Computed values

[r2SCAN+rVV10] CdMnIn4Se8 in #81: nearest neighbours (Mn–Se) = 2.55 Å, nearest neighbours (In–Se) = 2.60 Å, nearest neighbours (Cd–Se) = 2.64 Å
[r2SCAN+rVV10] RuBr2Cl2 in Cmmm: nearest neighbours (Ru–Cl) = 2.26 Å, nearest neighbours (Ru–Br) = 2.52 Å